Pt(110)/wz-AlN(0001)/Pt(110) heterostructure under short-circuit conditions, film thickness 8 cation planes, face-centered cubic platinum strained in-plane to match the film, atomically sharp interfaces, single-domain state; r2SCAN+rVV10 (remark: not checked against measurements; an electrode reconstructed); out-of-plane polarisation at the film centre normalised to the bulk value 100 %
P4mm PbTiO3(001) slab between two RuO2-terminated SrRuO3(001) electrodes held at the same potential, 13 cation-containing layers, PbO facing the electrodes, cubic SrRuO3 perovskite strained into registry with the film, atomically abrupt, monodomain; r2SCAN+rVV10 (remark: not checked against measurements; a band edge is near the Fermi level in r2SCAN+rVV10, so carriers may spill into the film); out-of-plane polarisation at the film centre normalised to the bulk value 64 %
a shorted capacitor of polar (Pca21) Hf0.5Zr0.5O2 (001) between W(110) electrodes, 8 cation planes thick, ordered alloy, bcc W strained to fit the film, abrupt single-domain model, polarization counted from cubic fluorite, with 1/2 O added and 1/2 H added for each outermost cation at its top interface, polarized away from the top interface; r2SCAN+rVV10 (remark: not checked against measurements); out-of-plane polarisation at the film centre normalised to the bulk value 107 %
shorted capacitor of wurtzite Al0.67Sc0.33N (0001) on Pt(111) and under Al(111), 8 cation planes thick, ordered alloy with zigzag chains of the rarer cation, fcc Pt and fcc Al strained to fit the film, abrupt single-domain model, polarized away from the top interface; r2SCAN+rVV10 (remark: not checked against measurements; an electrode reconstructed); out-of-plane polarisation at the film centre normalised to the bulk value 106 %
short-circuited LaNiO3(001)/HfO2(001)/LaNiO3(001) capacitor with a polar Pca2_1 film and NiO2-terminated electrodes, 8 cation planes thick, cubic perovskite LaNiO3 strained to fit the film, abrupt single-domain model, polarization counted from cubic fluorite; r2SCAN+rVV10 (remark: not checked against measurements; the electrode is strained by up to 6.6%; an electrode reconstructed; a band edge is near the Fermi level in r2SCAN+rVV10, so carriers may spill into the film); out-of-plane polarisation at the film centre normalised to the bulk value 97 %
a shorted capacitor of polar (Pca21) HfO2 (111) between Ru(0001) electrodes, 6 cation planes thick, hcp Ru strained to fit the film, abrupt single-domain model, polarization counted from cubic fluorite; r2SCAN+rVV10 (remark: not checked against measurements); out-of-plane polarisation at the film centre normalised to the bulk value 108 %
a shorted capacitor of tetragonal (P4mm) KNbO3 (001) between TiC(001) electrodes, 17 cation planes thick, ending in KO, rock-salt TiC strained to fit the film, abrupt single-domain model; r2SCAN+rVV10 (remark: not checked against measurements; the electrode is strained by up to 8.1%; carriers spilled into the film in r2SCAN+rVV10, so barriers and fields reflect a pinned band edge, not the interface); out-of-plane polarisation at the film centre normalised to the bulk value 48 %
(0001)-oriented wurtzite Al0.67Sc0.33N between short-circuited aluminum-terminated CoAl(001) electrodes, single-domain ordered alloy film of 8 cation planes, less abundant cation in zigzag chains, atomically sharp contacts to CsCl-type CoAl strained to the film; r2SCAN+rVV10 (remark: not checked against measurements); out-of-plane polarisation at the film centre normalised to the bulk value 104 %
(0001)-oriented wurtzite Zn0.67Mg0.33O between short-circuited tantalum-terminated TaN(111) electrodes, t = 8 cation layers, cation-ordered alloy (minority species in zigzag chains), TaN (B1) strained to lattice-match the film, monodomain state; r2SCAN+rVV10 (remark: not checked against measurements; an interface reacted; carriers spilled into the film in r2SCAN+rVV10, so barriers and fields reflect a pinned band edge, not the interface); out-of-plane polarisation at the film centre normalised to the bulk value 98 %
a shorted capacitor of polar (Pca21) Hf0.5Zr0.5O2 (001) between Ti-ended TiN(111) electrodes, 8 cation planes thick, ordered alloy, rock-salt TiN strained to fit the film, abrupt single-domain model, polarization counted from cubic fluorite, with 1/6 O removed for each outermost cation at its top interface, polarized away from the top interface; r2SCAN+rVV10 (remark: not checked against measurements; the film became distorted at an interface); out-of-plane polarisation at the film centre normalised to the bulk value 92 %
short-circuited Pt(111)/HfO2(111)/Pt(111) capacitor with the film in the ferroelectric Pca2_1 phase, single-domain slab with 6 cation planes, fcc platinum strained to fit it, atomically abrupt interfaces, polarization measured from the cubic fluorite structure; r2SCAN+rVV10 (remark: not checked against measurements; an electrode reconstructed); out-of-plane polarisation at the film centre normalised to the bulk value 103 %
WSi2(001)/Pca2_1-Hf0.5Zr0.5O2(001)/WSi2(001) junction in short circuit with Si termination of both electrodes, 8 cation planes thick, ordered alloy, tetragonal WSi2 strained to fit the film, abrupt single-domain model, polarization counted from cubic fluorite; r2SCAN+rVV10 (remark: not checked against measurements); out-of-plane polarisation at the film centre normalised to the bulk value 115 %
a shorted capacitor of wurtzite Al0.67Sc0.33N (0001) between Ru(0001) electrodes, 8 cation planes thick, ordered alloy with zigzag chains of the rarer cation, hcp Ru strained to fit the film, abrupt single-domain model; r2SCAN+rVV10 (remark: not checked against measurements); out-of-plane polarisation at the film centre normalised to the bulk value 102 %
short-circuited Cr(001)/BaTiO3(001)/Cr(001) capacitor with a tetragonal P4mm film, TiO2-terminated film of 17 cation planes, bcc Cr electrodes coherently strained to the film, sharp interfaces, monodomain; r2SCAN+rVV10 (remark: not checked against measurements; carriers spilled into the film in r2SCAN+rVV10, so barriers and fields reflect a pinned band edge, not the interface); out-of-plane polarisation at the film centre normalised to the bulk value 72 %
Pt(111)/wz-Al0.67Sc0.33N(0001)/Pt(111) heterostructure under short-circuit conditions, 8 cation planes thick, ordered alloy with zigzag chains of the rarer cation, fcc Pt strained to fit the film, abrupt single-domain model, with 1/3 N removed and 1/3 O added for each outermost cation at its top interface, polarized toward the top interface; r2SCAN+rVV10 (remark: not checked against measurements); out-of-plane polarisation at the film centre normalised to the bulk value 98 %
zero-bias MIM junction of FE ZrO2(001) (Pca2_1) with Zr(0001) on both sides, abrupt-interface single-domain slab with 8 cation planes, film lattice imposed in plane on hcp Zr, zero of polarization at cubic fluorite; r2SCAN+rVV10 (remark: not checked against measurements; the electrode is strained by up to 6.2%; an electrode reconstructed); out-of-plane polarisation at the film centre normalised to the bulk value 99 %
ferroelectric orthorhombic (Pca2_1) Hf0.5Zr0.5O2(001) sandwiched between CoAl(110) electrodes under short-circuit conditions, monodomain ordered-alloy ferroelectric 8 cation layers thick, CsCl-type CoAl constrained to its in-plane lattice, abrupt interfaces, polarization with respect to Fm-3m fluorite; r2SCAN+rVV10 (remark: not checked against measurements; the electrode is strained by up to 6.9%); out-of-plane polarisation at the film centre normalised to the bulk value 119 %
orthorhombic (Pca2_1) Hf0.5Zr0.5O2(001) ferroelectric capacitor with Zr-terminated ZrN(111) electrodes at zero bias, cation-ordered monodomain film of 8 cation layers, rocksalt ZrN electrodes strained to the film lattice, sharp interfaces, P relative to cubic fluorite; r2SCAN+rVV10 (remark: not checked against measurements; the electrode is strained by up to 6.7%; a band edge is near the Fermi level in r2SCAN+rVV10, so carriers may spill into the film); out-of-plane polarisation at the film centre normalised to the bulk value 85 %
short-circuited Rh(001)/BaTiO3(001)/Rh(001) capacitor with a tetragonal P4mm film, 16 cation planes thick, ending in TiO2 below and BaO above, fcc Rh strained to fit the film, abrupt single-domain model, polarized toward the top interface; r2SCAN+rVV10 (remark: not checked against measurements); out-of-plane polarisation at the film centre normalised to the bulk value 107 %
a shorted capacitor of tetragonal (P4mm) BaTiO3 (001) between Rh-ended RhAl(001) electrodes, 17 cation planes thick, ending in TiO2, CsCl-type RhAl strained to fit the film, abrupt single-domain model; r2SCAN+rVV10 (remark: not checked against measurements; the electrode is strained by up to 5.7%; carriers spilled into the film in r2SCAN+rVV10, so barriers and fields reflect a pinned band edge, not the interface); out-of-plane polarisation at the film centre normalised to the bulk value 80 %
a shorted capacitor of wurtzite Al0.67Sc0.33N (0001) between W-ended WN(0001) electrodes, 8 cation planes thick, ordered alloy with zigzag chains of the rarer cation, NiAs-type WN strained to fit the film, abrupt single-domain model; r2SCAN+rVV10 (remark: not checked against measurements); out-of-plane polarisation at the film centre normalised to the bulk value 105 %
P4mm PbTiO3(001) slab between two SrO-terminated SrVO3(001) electrodes held at the same potential, 17 cation-containing layers, TiO2 facing the electrodes, cubic SrVO3 perovskite strained into registry with the film, atomically abrupt, monodomain; r2SCAN+rVV10 (remark: not checked against measurements; carriers spilled into the film in r2SCAN+rVV10, so barriers and fields reflect a pinned band edge, not the interface); out-of-plane polarisation at the film centre normalised to the bulk value 72 %
zero-bias MIM junction of FE Hf0.5Zr0.5O2(001) (Pca2_1) with Mo(110) on both sides, 8 cation planes thick, ordered alloy, bcc Mo strained to fit the film, abrupt single-domain model, polarization counted from cubic fluorite, with 1/2 O removed and 1/2 F added for each outermost cation at its top interface, polarized away from the top interface; r2SCAN+rVV10 (remark: not checked against measurements); out-of-plane polarisation at the film centre normalised to the bulk value 99 %
a shorted capacitor of wurtzite Al0.67Sc0.33N (0001) between Al(111) electrodes, 8 cation planes thick, ordered alloy with zigzag chains of the rarer cation, fcc Al strained to fit the film, abrupt single-domain model, with 1/3 H added for each outermost cation at its top interface, polarized toward the top interface; r2SCAN+rVV10 (remark: not checked against measurements; an electrode reconstructed); out-of-plane polarisation at the film centre normalised to the bulk value 100 %
short-circuited RhAl/PbTiO3/RhAl (001) heterostructure with Rh-terminated RhAl and with PbTiO3 in the tetragonal P4mm phase, 16 cation planes thick, ending in TiO2 below and PbO above, CsCl-type RhAl strained to fit the film, abrupt single-domain model, polarized toward the top interface; r2SCAN+rVV10 (remark: not checked against measurements; the electrode is strained by up to 7.8%); out-of-plane polarisation at the film centre normalised to the bulk value 96 %
P4mm BaTiO3(001) slab between two RuO2-terminated SrRuO3(001) electrodes held at the same potential, 17 cation planes thick, ending in BaO, cubic perovskite SrRuO3 strained to fit the film, abrupt single-domain model, with Pb in place of all the outermost cations at its top interface, polarized toward the top interface; r2SCAN+rVV10 (remark: not checked against measurements); out-of-plane polarisation at the film centre normalised to the bulk value 65 %
a shorted capacitor of polar (Pca21) Hf0.5Zr0.5O2 (111) between Ti(0001) electrodes, 6 cation planes thick, ordered alloy, hcp Ti strained to fit the film, abrupt single-domain model, polarization counted from cubic fluorite; r2SCAN+rVV10 (remark: not checked against measurements; the electrode is strained by up to 7.9%; an electrode reconstructed); out-of-plane polarisation at the film centre normalised to the bulk value 106 %
a shorted capacitor of tetragonal (P4mm) KNbO3 (001) between Co-ended CoAl(001) electrodes, 17 cation planes thick, ending in KO, CsCl-type CoAl strained to fit the film, abrupt single-domain model; r2SCAN+rVV10 (remark: not checked against measurements; carriers spilled into the film in r2SCAN+rVV10, so barriers and fields reflect a pinned band edge, not the interface); out-of-plane polarisation at the film centre normalised to the bulk value 72 %
short-circuited SrVO3(001)/Hf0.5Zr0.5O2(001)/SrVO3(001) capacitor with a polar Pca2_1 film and SrO-terminated electrodes, 8 cation planes thick, ordered alloy, cubic perovskite SrVO3 strained to fit the film, abrupt single-domain model, polarization counted from cubic fluorite; r2SCAN+rVV10 (remark: not checked against measurements; the electrode is strained by up to 6.8%); out-of-plane polarisation at the film centre normalised to the bulk value 113 %
a shorted capacitor of polar (Pca21) Hf0.5Zr0.5O2 (001) between Cu(001) electrodes, 8 cation planes thick, ordered alloy, fcc Cu strained to fit the film, abrupt single-domain model, polarization counted from cubic fluorite; r2SCAN+rVV10 (remark: not checked against measurements); out-of-plane polarisation at the film centre normalised to the bulk value 106 %
a shorted capacitor of tetragonal (P4mm) BaTiO3 (001) between Ru-ended RuAl(001) electrodes, 17 cation planes thick, ending in TiO2, CsCl-type RuAl strained to fit the film, abrupt single-domain model; r2SCAN+rVV10 (remark: not checked against measurements; the electrode is strained by up to 5.9%; carriers spilled into the film in r2SCAN+rVV10, so barriers and fields reflect a pinned band edge, not the interface); out-of-plane polarisation at the film centre normalised to the bulk value 76 %
orthorhombic (Pca2_1) HfO2(111) ferroelectric capacitor with Mo-terminated MoN(0001) electrodes at zero bias, 6 cation layers, mismatch taken up by straining the NiAs-type MoN, abrupt interfaces, no domain walls, P = 0 taken at cubic fluorite; r2SCAN+rVV10 (remark: not checked against measurements; the electrode is strained by up to 5.9%); out-of-plane polarisation at the film centre normalised to the bulk value 98 %